Simulation summary

Task: estimate the r2SCAN ΔSCF on r2SCAN+rVV10 geometries result for a surface Al atom (bonded to 3 O, and to F of the adsorbate; 0.2 Å above the adsorbate-free surface's top heavy atom) beside intact adsorbed CHF3 on bare (0001) surface of α-Al2O3 (surface coverage 0.73 nm⁻²) (remark: its lab check passed, but had no case like this; its calibration, in a metal, may not carry over).
Answer: core-level Al 2p3/2 binding energy (from the vacuum level of the adsorbate-free surface, calibrated to one measured line) 79.04 eV